trigonal PdSnTa6 (space group P3, no. 143)
functional: OFR2
remark: doubtful: the average over energy may be far from the value at the Fermi level itself, and can even change the other way
density of states within about 0.4 eV of the Fermi energy: 1.001 states/eV per atom

monoclinic Al2O7W2 (space group C2/m, no. 12), at 2.5 GPa
functional: r²SCAN
density of states within about 0.4 eV of the Fermi energy: 0.227 states/eV per atom